First-principles data

Calculations on N incorporated on the O sublattice neighboring N incorporated on the O sublattice (N_O–N_O) in monoclinic HfO2 (space group P2_1/c) (charge +3, at a 3-fold site of O, C1 symmetry) with RPBE at r2SCAN's lattice yield a N–N bond length at the defect of 1.189 Å.